* amorphous InGaZnO4 (cooled at 3 K/ps), Zn atom (bonded to 4 O; 3.87 Å from the defect) at an O vacancy (charge 0; the missing O was bonded to 1 Ga and 2 Zn; nearest metals Ga at 1.4 Å, Zn at 1.8 Å, Zn at 1.9 Å, Ga at 2.9 Å and Ga at 3.0 Å): r²SCAN (remark: such values missed their lab check; a learned potential made the glass) nuclear quadrupole coupling constant C_Q of ⁶⁷Zn 26.1 MHz, ηQ 0.61
* gas-phase reaction ZrCp(OtBu)3 → ZrCp(OtBu)2 + OtBu: a collision-limit estimate on ωB97M-V//PBE0-D3(BJ) (remark: not checked against measurements) log10 of the upper-bound first-order rate constant (s⁻¹) in the high-pressure limit at 200 °C -30.0, log10 of the upper-bound first-order rate constant (s⁻¹) in the high-pressure limit at 300 °C -21.2, log10 of the upper-bound first-order rate constant (s⁻¹) in the high-pressure limit at 400 °C -15.0
* a-InGaZnO (In:Ga:Zn = 3:2:1), O atom (bonded to 3 In; 2.87 Å from the defect) at an O vacancy (charge 0; the missing O was bonded to 2 In and 1 Ga; nearest metals In at 1.7 Å, In at 1.8 Å, Ga at 2.4 Å, In at 3.0 Å and Ga at 3.4 Å): LAK on r2SCAN geometries (remark: such values missed their lab check; a learned potential made the glass) oxygen-17 quadrupolar coupling C_Q 4.24 MHz
* gaseous Mo(N2), name: (dinitrogen)molybdenum: r2SCAN-D4//ωB97X-D3(BJ) (remark: not checked against measurements) adiabatic ionisation energy 6.60 eV, VEA 0.32 eV, AEA 0.32 eV, vertical detachment energy of the anion 0.33 eV
* monoclinic HfO2 in #14, V_Hf defect, net magnetization 0 μB (q = -2), 1 μB (q = -3), metastable geometry for q = -2: HSE06 + one-dimensional multiphonon theory (remark: one charge is never the lowest (negative U); the carrier changes its orbital on the way; one vibration describes it poorly; from an extrapolated curve; such values missed their lab check badly, and real capture can be far faster) electron-capture cross section of the -2 charge state at 300 K, direct multiphonon process 1e-18 cm², electron-capture cross section of the -2 charge state at 150 K, direct multiphonon process 6e-20 cm², electron-capture cross section of the -2 charge state at 450 K, direct multiphonon process 3.7e-18 cm², electron capture coefficient Cn at 300 K by direct multiphonon capture, initial charge state -2 9.5e-12 cm³/s, Ea of the electron capture cross section around 300 K, defect initially in charge state -2 0.09 eV
* gas-phase dissociative electron attachment e⁻ + PMe2(OtBu) → PMe(OtBu)⁻ + CH3: ωB97M-V//ωB97X-D3(BJ) (remark: not checked against measurements) 0 K thermochemical threshold energy 2.55 eV
* clean (-111) facet of monoclinic ZrO2, reaction Hf(NEtMe)4 → Hf(NEtMe)3* + NEtMe* (dissociative adsorption), lateral cell area of 1.33 nm²: HSE06-D3(BJ)//r2SCAN+rVV10 (remark: not checked against measurements) reaction energy from separated reactants to product -3.24 eV, reaction energy relative to the separated reactants, product at the best site found -4.34 eV
* neutral He atom interacting with a neutral Cd atom in vacuum, lowest state found, a positive value means Cd is the positive end of the dipole: scalar-relativistic r2SCAN permanent dipole moment (PDM) at R = 0.3 Å 0.04 D, permanent dipole moment (PDM) at R = 0.35 Å -1.23 D, permanent dipole moment (PDM) at R = 0.4 Å -1.28 D, permanent dipole moment (PDM) at R = 0.45 Å -1.36 D, permanent dipole moment (PDM) at R = 0.5 Å -1.49 D, permanent dipole moment (PDM) at R = 0.6 Å -2.00 D
* In4AsP3 in #215, Se_P defect, chemically ordered alloy, elemental reservoirs (Δμi = 0 for all species): r2SCAN+rVV10 with HSE06 band edges (remark: not checked against measurements) formation energy (EF = Eg/2) -0.76 eV, lowest-formation-energy charge state at midgap 1 e
* NiSi in Pnma, free-standing 1.07 nm diameter [001] nanowire, 42 atoms per repeat, as Ni21Si21: r²SCAN (remark: partly reconstructed from the ideal cut) average bond length change upon relaxation from the ideal cut -0.1 %, maximum wire width measured from nucleus to nucleus 10.6 angstrom
* wurtzite AlN in #186, C_N–V_N complex, charge +1, spin 1/2, about Cs symmetry, nucleus: N with 4 Al at 1.89 to 1.92 Å, 3.7 Å from the atom with the most spin: r2SCAN on HSE06 geometries (remark: in a test radical the isotropic part was over 25% off the all-electron value) ¹⁴N isotropic hyperfine coupling constant 7.16 MHz, ¹⁴N anisotropic hyperfine constant b (A∥ = a + 2b) 1.85 MHz
* reaction Ni(dmap)2* + O* → Ni(CH3N(CH3)CH2C(CH3)O)(dmap)* + OH* on Ni(111), dmap: 1-dimethylamino-2-propoxide: rev-vdW-DF2 (remark: this method missed its lab check) reaction barrier referenced to the separately adsorbed reactants 1.35 eV